Calculated properties

Q: What does r²SCAN+rVV10 give for CsGdS2 (space group #166)?
A: The rms displacement of Cs along c at 298 K is 0.114 angstrom, the root mean square atomic displacement (Cs, ⊥ c, 298 K) is 0.133 angstrom, the rms displacement of Gd along c at 298 K is 0.095 angstrom, the root mean square atomic displacement (Gd, ⊥ c, 298 K) is 0.080 angstrom, the rms displacement of S along c at 298 K is 0.095 angstrom and the root mean square atomic displacement (S, ⊥ c, 298 K) is 0.091 angstrom.

Q: What does r2SCAN meta-GGA give for MgSeO4 (space group Pnma)?
A: The RMS atomic displacement (Mg, a axis, 298 K) is 0.095 angstrom, the rms displacement of Mg along the b axis at 298 K is 0.091 angstrom, the rms displacement of Mg along c at 298 K is 0.101 angstrom, the RMS atomic displacement (Se, a axis, 298 K) is 0.067 angstrom, the rms displacement of Se along the b axis at 298 K is 0.077 angstrom and the rms displacement of Se along c at 298 K is 0.071 angstrom.